Formula	System	Theory	Remark	Result
gas-phase reaction InMe2(SiCl3) → InMe2 + SiCl3	-	a collision-limit estimate on CCSD(T)//PBE0-D3(BJ)	not checked against measurements	upper limit of log10 k∞ (k∞ in s⁻¹) at 200 °C -11.3; upper limit of log10 k∞ (k∞ in s⁻¹) at 300 °C -6.0; upper limit of log10 k∞ (k∞ in s⁻¹) at 400 °C -2.2
bare wurtzite ZnO(10-10) surface	surface Zn atom (bonded to 2 O, and to 2 F of the adsorbate; 0.2 Å above the adsorbate-free surface's top heavy atom) beside intact adsorbed MoF6, 0.75 nm⁻² coverage	PBEsol ΔSCF on r2SCAN+rVV10 geometries	its lab check passed, but had no case like this; at best metastable, as a reacted form is lower; a bond of the surface opens	Zn 2p3/2 relative binding energy (substrate line set to zero) 0.86 eV